Calculated properties

r2SCAN run on Cr at the (11-22)[1-100] symmetric tilt grain boundary in hcp Ru, most stable site, one solute atom per 0.95 nm² finished: shortest Cr-Ru distance from the solute = 2.62 Å, Bader charge of the chromium solute = 0.86 e, magnetic moment of the Cr solute (Hirshfeld) = 2.33 μ_B, Voronoi cell volume of the Cr solute = 14.2 Å^3